DFT results

When an O atom (bonded to 1 In and 3 Zn; 3.67 Å from the defect) at interstitial H (charge -1; as a hydroxyl; nearest metals In at 2.5 Å, Ga at 2.5 Å, Ga at 2.6 Å, Zn at 2.6 Å and In at 3.1 Å) in amorphous InGaZnO4 of low density (5.53 g/cm³) is calculated with LAK on r2SCAN geometries (remark: such values missed their lab check; a learned potential made the glass; metals trap two of the electrons, and in HSE06 such forms are almost never as stable as charge +1; includes a lasting rearrangement of the glass), the ¹⁷O quadrupole coupling constant (C_Q) is 2.47 MHz.